First-principles data

* perovskite-phase SrHfO3 with C occupying 1 of the Hf sites in 8 formula units, zero-stress geometry, space group P1, pseudocubic a ≤ b ≤ c, one domain, T = 0 K, clamped lattice: r2SCAN+rVV10 with PBEsol's Born charges and ε∞ (remark: not checked against measurements) secant permittivity along c between ±1 MV/cm 24.2, electric polarisation induced by a 1 MV/cm field in the less polarisable sense of the c axis 2.03 μC/cm², energy storage density at 1 MV/cm in the stiffer direction along the c axis 1.01 J/cm³, ΔPc at 1 MV/cm (E ∥ c, softer sense) 2.08 μC/cm², capacitive energy density at a c-axis field of 1 MV/cm (dielectrically softer polarity) 1.05 J/cm³
* SrZrO3-based perovskite alloy with 1 Y on the Zr sublattice and 1 F on the O sublattice per 8 formula units, 0 K clamped monodomain response, lowest-energy atomic arrangement found, zero-stress geometry in P1, axes apc ≤ bpc ≤ cpc: PBEsol (remark: not checked against measurements; the cell is polar, so this may be a frozen ferroelectric's response) a-axis relative permittivity between −1 and +1 MV/cm 39.5, dielectric polarisation induced along a by a 1 MV cm⁻¹ field in the lower-permittivity sense 3.40 μC/cm², energy-storage density W at E = 1 MV/cm (E ∥ a, stiffer sense) 1.69 J/cm³, a-axis polarisation induced by a field of 1 MV/cm in the more polarisable sense 3.41 μC/cm², energy-storage density W at E = 1 MV/cm (E ∥ a, softer sense) 1.70 J/cm³
* perovskite-phase BaZrO3 with Ce occupying 1 of the Zr sites in 8 formula units, single-domain R-3 phase at 0 K, strain fixed at the stress-free geometry, pseudocubic a ≤ b ≤ c: LDA (remark: not checked against measurements) secant permittivity along c between ±1 MV/cm 50.3, Pc(Ec = 1 MV/cm) − Pc(0) for a field along c 4.37 μC/cm², charged energy density for a c-axis field of 1 MV/cm 2.18 J/cm³
* perovskite-phase CaTiO3 with C occupying 1 of the Ti sites in 8 formula units, zero-stress geometry, space group P1, pseudocubic a ≤ b ≤ c, one domain, T = 0 K, clamped lattice: PBEsol (remark: the same calculation in r2SCAN+rVV10 missed its lab check; seems to include a switch that may be irreversible; the cell is polar, so this may be a frozen ferroelectric's response; r2SCAN+rVV10 overestimates undoped CaTiO3's permittivity) secant permittivity along c between ±1 MV/cm 111, electric polarisation induced by a 1 MV/cm field in the less polarisable sense of the c axis 6.81 μC/cm², energy storage density at 1 MV/cm in the stiffer direction along the c axis 3.08 J/cm³, ΔPc at 1 MV/cm (E ∥ c, softer sense) 12.71 μC/cm², capacitive energy density at a c-axis field of 1 MV/cm (dielectrically softer polarity) 5.01 J/cm³
* Ca-doped rock-salt BaO (1 Ca replacing Ba in 16 formula units), single-domain R3m phase at 0 K, strain fixed at the stress-free geometry, pseudocubic a ≤ b ≤ c: PBEsol (remark: not checked against measurements; seems to include a switch that may be irreversible; the cell is polar, so this may be a frozen ferroelectric's response) secant permittivity along c between ±1 MV/cm 114, electric polarisation induced by a 1 MV/cm field in the less polarisable sense of the c axis 4.64 μC/cm², energy storage density at 1 MV/cm in the stiffer direction along the c axis 2.20 J/cm³, ΔPc at 1 MV/cm (E ∥ c, softer sense) 15.34 μC/cm², capacitive energy density at a c-axis field of 1 MV/cm (dielectrically softer polarity) 2.17 J/cm³
* anatase TiO2 with 2 Y for Ti and 1 Mo for Ti in 16 formula units, lowest arrangement found, stress-free, space group P1, the ideal anatase cell's axes a ≤ b, single domain at 0 K and fixed strain: PBEsol (remark: the same calculation in r2SCAN+rVV10 missed its lab check; the cell is polar, so this may be a frozen ferroelectric's response) large-signal εr (E ∥ b, ±1 MV/cm) 50.1, polarisation response to a 1 MV/cm field along b, in the less polarisable sense 4.28 μC/cm², stored energy density U under an electric field of 1 MV/cm in the less polarizable sense along b 2.12 J/cm³, induced dipole moment per unit volume at 1 MV/cm along the dielectrically softer sense of b 4.42 μC/cm², stored energy density at 1 MV/cm along the b axis for the softer field polarity 2.21 J/cm³
* Al_Ti–V_O co-doped RP Sr5Ti4O13 (2 Al_Ti and 1 V_O in 2 formula units), lowest-energy arrangement among those sampled, no residual stress, space group C2, a ≤ b on the ideal RP lattice, single domain, 0 K, constant-strain conditions: LDA (remark: the same calculation in r2SCAN+rVV10 missed its lab check) large-signal εr (E ∥ b, ±1 MV/cm) 70.3, induced dielectric polarization P_ind (E ∥ b, 1 MV/cm) 6.13 μC/cm², energy storage density at 1 MV/cm along b 2.87 J/cm³
* rutile TiO2 with 1 Gd for Ti and 1 Ta for Ti in 16 formula units, lowest arrangement found, stress-free, space group Cm, the ideal rutile cell's axes a ≤ b, single domain at 0 K and fixed strain: PBEsol (remark: the same calculation in r2SCAN+rVV10 missed its lab check; the rutile cell can't hold a distortion that may lower it; functionals disagree on how polar it is; the cell is polar, so this may be a frozen ferroelectric's response; undoped rutile TiO2 comes out much too soft) large-signal εr (E ∥ b, ±1 MV/cm) 261, polarisation response to a 1 MV/cm field along b, in the less polarisable sense 20.98 μC/cm², stored energy density U under an electric field of 1 MV/cm in the less polarizable sense along b 10.52 J/cm³, induced dipole moment per unit volume at 1 MV/cm along the dielectrically softer sense of b 25.07 μC/cm², stored energy density at 1 MV/cm along the b axis for the softer field polarity 12.43 J/cm³
* perovskite SrZrO3 supercell of 8 formula units with 1 Zr replaced by Ga and 1 H added interstitially, 0 K clamped monodomain response, lowest-energy atomic arrangement found, zero-stress geometry in P1, axes apc ≤ bpc ≤ cpc: LDA (remark: not checked against measurements; the cell is polar, so this may be a frozen ferroelectric's response) secant permittivity along c between ±1 MV/cm 35.1, electric polarisation induced by a 1 MV/cm field in the less polarisable sense of the c axis 3.00 μC/cm², energy storage density at 1 MV/cm in the stiffer direction along the c axis 1.50 J/cm³, ΔPc at 1 MV/cm (E ∥ c, softer sense) 3.04 μC/cm², capacitive energy density at a c-axis field of 1 MV/cm (dielectrically softer polarity) 1.53 J/cm³
* rutile TiO2 supercell of 16 formula units with 1 Ti replaced by Zn and another 1 Zn added interstitially, minimum-energy arrangement among those tried, cell and ions relaxed to zero stress, Cm, a ≤ b along the undistorted rutile axes, single-domain state, fixed cell, 0 K: LDA (remark: the same calculation in r2SCAN+rVV10 missed its lab check; the rutile cell can't hold a distortion that may lower it; undoped rutile TiO2 comes out much too soft) secant permittivity along c between ±1 MV/cm 146, Pc(Ec = 1 MV/cm) − Pc(0) for a field along c 12.84 μC/cm², charged energy density for a c-axis field of 1 MV/cm 6.34 J/cm³
* Ruddlesden-Popper Sr5Ti4O13 with 1 La for Sr and 1 Sc for Ti in 2 formula units, lowest arrangement found, stress-free, space group P1, the ideal Ruddlesden-Popper cell's axes a ≤ b, single domain at 0 K and fixed strain: r2SCAN+rVV10 with PBEsol's Born charges and ε∞ (remark: this method missed its lab check; the cell is polar, so this may be a frozen ferroelectric's response) a-axis relative permittivity between −1 and +1 MV/cm 144, dielectric polarisation induced along a by a 1 MV cm⁻¹ field in the lower-permittivity sense 11.41 μC/cm², energy-storage density W at E = 1 MV/cm (E ∥ a, stiffer sense) 4.57 J/cm³, a-axis polarisation induced by a field of 1 MV/cm in the more polarisable sense 13.94 μC/cm², energy-storage density W at E = 1 MV/cm (E ∥ a, softer sense) 4.31 J/cm³
* Ruddlesden-Popper Ba4Ti3O10, (001) film at -2% biaxial strain, space group I4/mmm, the ideal Ruddlesden-Popper cell's axes a ≤ b, single domain at 0 K and fixed strain: LDA (remark: the same calculation in r2SCAN+rVV10 missed its lab check; functionals disagree on whether it's polar; the soft mode is very sensitive to the pseudopotentials) large-signal εr (E ⊥ film plane, ±1 MV/cm) 53.1, P_ind normal to the film (E = 1 MV/cm) 4.61 μC/cm², dielectric energy storage density under a field of 1 MV/cm perpendicular to the film 2.28 J/cm³